DFT results

formula; space group; case; method; remark; result
polar orthorhombic (Pca21) ZrO2 with Ba on 3.12% of the cation sites and Mo on 3.12% of the cation sites; -; stress-free, one quasi-random Zr30BaMoO64 cell, uniform polarization reversal with the polar and spacer layers swapping roles; GGA-PBEsol; not checked against measurements; "switching barrier 27.9 meV per formula unit; energy of the reversed state relative to the start, with the dopants left in place 0.7 meV per formula unit; spontaneous polarization (half the charge switched along c) 52.3 μC/cm²"
zinc-blende GaSb; F-43m; Pd_{Ga}; HSE; "an unsure finite-size correction; may be too deep"; "zero phonon line (electron capture at charge 0) 0.60 eV; relaxation energy (electron capture at charge 0) 0.18 eV; mean phonon energy (electron capture at charge 0) 16 meV; lower bound on the Huang Rhys factor (electron capture at charge 0) 11.3; classical barrier to nonradiative capture (electron capture at charge 0) 0.26 eV; emission peak if radiative (electron capture at charge 0) 0.43 eV"
amorphous HfO2 and amorphous SiO2 between TiN(001) electrodes with 1.7 more O per nm²; -; "Ti atom (bonded to 5 N at 2.05 to 2.13 Å; 2.2 Å from the defect's centre; 4.2 Å into the electrode from the electrode's outer plane against the amorphous HfO2) at an N vacancy (4.2 Å into the electrode from the electrode's outer plane against the amorphous HfO2) in a stack"; LAK ΔSCF on r2SCAN geometries; "atoms' shifts narrowly missed their lab check; one small model of the interface; the stack has a lower, rebuilt form"; core-level Ti 2p binding-energy shift (relative to the same atom without the defect) -0.27 eV
wurtzite ZnO; P6_3mc; Bi_{Zn}, overall spin moment 1 μB when the defect charge is +2, 0 μB when it is +1; r²SCAN; "one charge would lose its carrier to a band; such energies were too low in their lab check"; "vertical emission energy if radiative (electron capture at charge +2) 1.10 eV; vertical photoionization energy (hole release from charge +2) 0.16 eV"
zinc blende Al0.67Sc0.33N with P on 2.08% of the anion sites; -; 0 GPa, Al32Sc16PN47 quasirandom supercell, single configuration; r2SCAN+rVV10; -; "effective coordination number of P 4.0; mean bond length of P 2.271 Å"
post-reaction complex of the silylation HfI4 + SiHCl3 → Hf(SiCl3)I3 + HI in the gas phase; -; spin-zero state; r2SCAN-D4//ωB97X-D3(BJ); not checked against measurements; enthalpy at 298 K relative to the separated reactants 163.7 kJ/mol
amorphous gallium-zinc oxide (5:1 Ga:Zn); -; "O atom (of a hydroxyl; neighbours Ga at 2.06 Å (which has 6 O), Zn at 2.07 Å (4 O), Ga at 2.25 Å (5 O); H at 0.971 Å; 0.97 Å from the defect) at interstitial H (charge +1; as a hydroxyl; nearest metals Ga at 2.3 Å, Zn at 2.3 Å, Ga at 2.6 Å, Ga at 2.7 Å and Ga at 2.8 Å)"; r2SCAN with a full core hole; "such values missed their lab check; a learned potential made the glass; includes a lasting rearrangement of the glass"; "shift of the onset of the O K-edge absorption (relative to the same atom without the defect) 1.07 eV; shift of the centroid of the O K-edge absorption (relative to the same atom without the defect) 0.73 eV"
gas-phase dissociation Hf(SiH3)(NMe2)3 → Hf(SiH3)(NMe2)2 + NMe2; -; -; PBE0-D3(BJ)//ωB97X-D3(BJ); not checked against measurements; bond dissociation energy at 0 K 4.23 eV
monoclinic HfO2; P2_1/c; nearest-neighbor W_{Hf}–Si_{Hf} pair, charge -1, spin 1/2, about C1 symmetry, nucleus: O with 2 Hf at 2.03 to 2.09 Å and 1 W at 2.09 Å, 2.09 Å from the atom with the most spin; HSE; may be spin-contaminated; "isotropic ¹⁷O hyperfine coupling a 4.55 MHz; axial ¹⁷O hyperfine coupling b (A∥ = a + 2b) -5.28 MHz; quadrupole coupling eQVzz/h of ¹⁷O -2.40 MHz; field-gradient asymmetry η 0.40; net spin on the atom (in its Voronoi cell) 0.078 electrons; net s spin on the atom (in its PAW sphere) -0.001 electrons"
otherwise H-passivated (110) surface of Si; -; band of the bend of SiH bonded to Ge and two Si (2 modes per cell) beside the reacting site before the step SiHCl3(g) → SiHCl2* + Cl* (at two bonded surface atoms (bare Ge and bare Ge)), simulation cell of 1.3 nm²; GGA-PBEsol; "not checked against measurements; rough, from few k-points"; infrared intensity (per cell, summed over both in-plane directions) 450 km/mol
Ti2N; P42/mnm; (001) surface, anti-rutile-type structure, 18.1 Å slab, relaxed in the 1×1 cell, cut between atomic planes 1.51 Å apart, with Ti and N outermost on both sides, for the N atom 1.38 Å below the outermost atom; r²SCAN; r2SCAN probably overstates the clean faces' magnetism; "outward displacement from the bulk site 0.09 Å; lateral displacement from the bulk site 0.00 Å; Bader charge -2.08 e; shortest N-Ti distance 2.063 Å; atomic magnetic moment 0.02 μB"
bare AlN (10-10) substrate; -; C atom (bonded to F and 2 C, and to Al of the surface) of intact adsorbed hexafluorobutadiene, at a coverage of 1.08/nm²; HSE06 ΔSCF on r2SCAN+rVV10 geometries; "its lab check passed, but had no case like this; at best metastable, as a reacted form is lower"; core-level C 1s binding energy (from the vacuum level of the adsorbate-free surface, calibrated to one measured line) 291.51 eV